First-principles data

Calculations on H-saturated 4H-SiC(000-1) (one H on each topmost C) after 12.2 O/nm² of adsorption (in-plane supercell area: 0.98 nm2) with r2SCAN+rVV10 (remark: a rebuilt layer, which a real surface needn't reach; on the hexagonally stacked one of this polytype's two terraces) yield an average Bader charge of added O bonded to 2 Si, at least one of which lies more than 0.6 Å above it of -1.70 e and an average O-Si bond length for added O bonded to 2 Si (at least one of them more than 0.6 Å above the O) of 1.624 Å.
With DFT-HSE06, we obtain for substitutional Zn on the Y site in cubic Y2O3 (charge +1, spin 1, on the Y site with 6 O at a mean 2.28 Å, about C2 symmetry, nucleus: O with 3 Y at 2.26 to 2.36 Å, with the most spin, mean of 2 alike) (remark: a lower, rearranged state exists) an atomic p spin population ρp (PAW sphere) of 0.661 electrons.
Calculations on the protonolysis reaction Al(CH3)2I(g) + HI(g) → Al(CH3)I2(g) + CH4(g) with r2SCAN-D4//ωB97X-D3(BJ) yield a ΔH of reaction at 298 K of -147.2 kJ mol⁻¹.
With r2SCAN+rVV10//rev-vdW-DF2, we obtain for the reaction MoF5* + Al* → MoF4* + AlF* on Mo(110) precovered with 14.3 Al per nm² (periodic surface cell of 1.12 square nanometres) (remark: the same calculation in rev-vdW-DF2 missed its lab check on clean surfaces' barriers; an adsorbed state may be short-lived; it may split as it lands) an activation barrier with respect to the separately adsorbed reactants of 0.74 eV.